Relaxed structures from a DFT study of N on S's site next to Nb on W's site in WS2 (P63/mmc); 2H polytype, at the measured lattice

They can include metastable forms, forms that only their symmetry keeps from distorting, and reference structures, such as a clean host or a free molecule. Many lattices were held, and may come from another functional. Learned potentials proposed many of the starting structures, and made any amorphous part.

A supercell with the defect (1 N, 1 Nb, 47 S and 23 W atoms), relaxed in r2SCAN:
72
Lattice="-9.459 5.4612 0 -9.459 -5.4612 0 3.153 0 12.323" pbc="T T T"
S -7.877 -4.556 1.506
S -12.605 -1.828 1.506
S -9.452 -1.827 1.507
S -6.298 -1.824 1.506
S -3.141 -1.823 1.505
S -14.18 0.907 1.506
S -11.03 0.905 1.506
S -7.877 0.904 1.504
S -4.72 0.905 1.504
S -1.57 0.902 1.505
S -9.457 3.639 1.504
S -6.301 3.637 1.504
W -9.452 -3.649 3.07
W -6.298 -3.647 3.068
W -14.18 -0.917 3.067
W -11.028 -0.918 3.07
W -7.875 -0.918 3.07
W -4.72 -0.917 3.069
W -1.57 -0.916 3.073
W -12.604 1.815 3.07
W -9.452 1.813 3.067
W -6.298 1.812 3.065
W -3.145 1.813 3.07
W -7.876 4.543 3.069
S -7.875 -4.556 4.633
S -12.606 -1.826 4.635
S -9.453 -1.828 4.636
S -6.298 -1.827 4.635
S -3.147 -1.826 4.637
S -14.181 0.903 4.634
S -11.028 0.903 4.634
S -7.875 0.904 4.633
S -4.724 0.903 4.634
S -1.571 0.905 4.638
S -9.454 3.631 4.632
S -6.296 3.632 4.629
S -7.881 4.507 7.515
S -9.496 -3.622 7.699
S -6.266 -3.621 7.698
S -14.201 -0.902 7.71
S -11.049 -0.907 7.717
S -7.88 -0.934 7.708
S -4.712 -0.907 7.716
S -1.56 -0.902 7.71
S -12.588 1.832 7.708
S -9.457 1.805 7.694
S -6.304 1.805 7.694
S -3.173 1.832 7.709
Nb -7.882 -4.63 9.244
W -9.374 3.659 9.224
W -6.39 3.66 9.225
W -12.637 -1.804 9.272
W -9.472 -1.818 9.27
W -6.291 -1.817 9.27
W -3.126 -1.805 9.271
W -14.164 0.929 9.268
W -11.024 0.915 9.268
W -7.882 0.896 9.254
W -4.739 0.914 9.269
W -1.6 0.929 9.27
N -7.881 4.509 10.226
S -9.479 -3.647 10.828
S -6.281 -3.646 10.827
S -14.252 -0.903 10.808
S -11.047 -0.904 10.829
S -7.88 -0.92 10.824
S -4.714 -0.905 10.829
S -1.509 -0.905 10.808
S -12.583 1.831 10.83
S -9.428 1.844 10.811
S -6.333 1.844 10.81
S -3.178 1.831 10.83

A supercell with the defect (1 N, 1 Nb, 47 S and 23 W atoms), relaxed in HSE06:
72
Lattice="-9.459 5.4612 0 -9.459 -5.4612 0 3.153 0 12.323" pbc="T T T"
S -7.877 -4.556 1.516
S -12.605 -1.828 1.516
S -9.452 -1.827 1.518
S -6.298 -1.824 1.517
S -3.142 -1.823 1.516
S -14.18 0.906 1.516
S -11.03 0.905 1.517
S -7.877 0.904 1.515
S -4.721 0.904 1.515
S -1.57 0.902 1.516
S -9.457 3.638 1.516
S -6.301 3.637 1.515
W -9.453 -3.648 3.069
W -6.298 -3.647 3.067
W -14.18 -0.917 3.066
W -11.028 -0.918 3.069
W -7.875 -0.918 3.069
W -4.721 -0.917 3.068
W -1.57 -0.916 3.072
W -12.604 1.815 3.069
W -9.452 1.813 3.066
W -6.298 1.812 3.065
W -3.146 1.813 3.069
W -7.876 4.543 3.068
S -7.875 -4.556 4.62
S -12.606 -1.826 4.622
S -9.453 -1.827 4.623
S -6.299 -1.827 4.622
S -3.147 -1.826 4.624
S -14.181 0.904 4.621
S -11.028 0.903 4.62
S -7.875 0.904 4.62
S -4.724 0.904 4.621
S -1.571 0.905 4.624
S -9.454 3.632 4.619
S -6.296 3.632 4.616
S -7.881 4.505 7.527
S -9.497 -3.623 7.714
S -6.264 -3.623 7.714
S -14.203 -0.9 7.725
S -11.05 -0.907 7.73
S -7.88 -0.936 7.72
S -4.711 -0.907 7.729
S -1.558 -0.9 7.725
S -12.586 1.833 7.721
S -9.456 1.805 7.707
S -6.305 1.806 7.708
S -3.175 1.833 7.722
Nb -7.881 -4.632 9.248
W -9.37 3.659 9.227
W -6.393 3.66 9.228
W -12.639 -1.804 9.273
W -9.472 -1.818 9.271
W -6.29 -1.817 9.27
W -3.124 -1.805 9.272
W -14.16 0.93 9.27
W -11.024 0.915 9.269
W -7.881 0.893 9.254
W -4.739 0.914 9.269
W -1.603 0.93 9.271
N -7.881 4.513 10.213
S -9.483 -3.644 10.815
S -6.277 -3.644 10.815
S -14.251 -0.901 10.798
S -11.047 -0.904 10.817
S -7.88 -0.922 10.813
S -4.713 -0.905 10.817
S -1.51 -0.903 10.797
S -12.58 1.832 10.819
S -9.428 1.841 10.799
S -6.333 1.841 10.799
S -3.181 1.833 10.819

A supercell with the defect (1 N, 1 Nb, 47 S and 23 W atoms), relaxed in PBEsol:
72
Lattice="-9.459 5.4612 0 -9.459 -5.4612 0 3.153 0 12.323" pbc="T T T"
S -7.877 -4.559 1.503
S -12.604 -1.83 1.502
S -9.451 -1.83 1.504
S -6.297 -1.826 1.503
S -3.141 -1.825 1.504
S -14.179 0.904 1.502
S -11.028 0.903 1.503
S -7.876 0.901 1.501
S -4.719 0.902 1.501
S -1.569 0.901 1.505
S -9.455 3.636 1.504
S -6.3 3.635 1.501
W -9.451 -3.651 3.069
W -6.297 -3.65 3.065
W -14.179 -0.92 3.065
W -11.027 -0.921 3.067
W -7.874 -0.921 3.068
W -4.72 -0.919 3.067
W -1.568 -0.919 3.072
W -12.603 1.812 3.068
W -9.45 1.81 3.066
W -6.297 1.809 3.063
W -3.145 1.811 3.068
W -7.874 4.54 3.068
S -7.873 -4.558 4.633
S -12.605 -1.828 4.633
S -9.452 -1.83 4.634
S -6.298 -1.83 4.633
S -3.146 -1.829 4.636
S -14.18 0.901 4.632
S -11.026 0.9 4.632
S -7.874 0.901 4.631
S -4.724 0.901 4.633
S -1.57 0.903 4.637
S -9.452 3.628 4.633
S -6.295 3.629 4.629
S -7.882 4.51 7.518
S -9.496 -3.62 7.7
S -6.267 -3.62 7.699
S -14.202 -0.898 7.712
S -11.05 -0.904 7.719
S -7.881 -0.932 7.709
S -4.713 -0.904 7.718
S -1.561 -0.898 7.712
S -12.59 1.835 7.71
S -9.458 1.809 7.696
S -6.305 1.809 7.696
S -3.173 1.835 7.711
Nb -7.883 -4.624 9.244
W -9.377 3.662 9.228
W -6.389 3.663 9.229
W -12.637 -1.802 9.274
W -9.473 -1.816 9.272
W -6.292 -1.816 9.271
W -3.128 -1.802 9.273
W -14.166 0.932 9.271
W -11.025 0.918 9.271
W -7.883 0.897 9.256
W -4.741 0.918 9.271
W -1.6 0.932 9.272
N -7.882 4.514 10.222
S -9.479 -3.642 10.829
S -6.283 -3.642 10.828
S -14.25 -0.901 10.811
S -11.046 -0.902 10.831
S -7.881 -0.918 10.826
S -4.716 -0.903 10.831
S -1.514 -0.903 10.81
S -12.585 1.834 10.833
S -9.431 1.844 10.813
S -6.333 1.845 10.813
S -3.179 1.834 10.833

A supercell with the defect (1 N, 1 Nb, 47 S and 23 W atoms), relaxed in RPBE:
72
Lattice="-9.459 5.4612 0 -9.459 -5.4612 0 3.153 0 12.323" pbc="T T T"
S -7.877 -4.558 1.488
S -12.605 -1.829 1.488
S -9.452 -1.829 1.49
S -6.298 -1.826 1.489
S -3.141 -1.824 1.486
S -14.18 0.905 1.488
S -11.03 0.903 1.488
S -7.877 0.902 1.487
S -4.72 0.903 1.486
S -1.57 0.899 1.486
S -9.458 3.637 1.485
S -6.3 3.635 1.487
W -9.453 -3.651 3.069
W -6.298 -3.65 3.068
W -14.18 -0.919 3.067
W -11.028 -0.92 3.069
W -7.875 -0.92 3.07
W -4.72 -0.919 3.068
W -1.57 -0.918 3.071
W -12.604 1.814 3.069
W -9.451 1.811 3.066
W -6.298 1.81 3.065
W -3.145 1.811 3.069
W -7.876 4.541 3.068
S -7.875 -4.558 4.649
S -11.028 0.902 4.65
S -7.876 0.903 4.649
S -9.454 3.63 4.648
S -6.297 3.63 4.646
S -12.606 -1.828 4.652
S -9.453 -1.83 4.652
S -6.298 -1.829 4.651
S -3.146 -1.828 4.653
S -14.181 0.902 4.65
S -4.724 0.902 4.65
S -1.571 0.903 4.653
S -7.881 4.512 7.509
S -9.494 -3.622 7.683
S -6.268 -3.621 7.682
S -14.2 -0.899 7.694
S -11.048 -0.906 7.699
S -7.88 -0.932 7.69
S -4.713 -0.905 7.699
S -1.561 -0.899 7.694
S -12.589 1.834 7.692
S -9.457 1.808 7.678
S -6.304 1.808 7.678
S -3.172 1.834 7.693
Nb -7.882 -4.621 9.246
W -9.378 3.66 9.228
W -6.386 3.661 9.229
W -12.636 -1.802 9.272
W -9.471 -1.817 9.27
W -6.291 -1.817 9.27
W -3.127 -1.803 9.271
W -14.164 0.931 9.269
W -11.024 0.917 9.269
W -7.882 0.897 9.254
W -4.739 0.916 9.269
W -1.599 0.931 9.27
N -7.881 4.515 10.244
S -9.478 -3.644 10.844
S -6.282 -3.644 10.844
S -14.249 -0.901 10.827
S -11.045 -0.903 10.845
S -7.88 -0.919 10.841
S -4.715 -0.904 10.846
S -1.513 -0.903 10.826
S -12.584 1.833 10.847
S -9.43 1.844 10.828
S -6.332 1.844 10.828
S -3.178 1.833 10.847
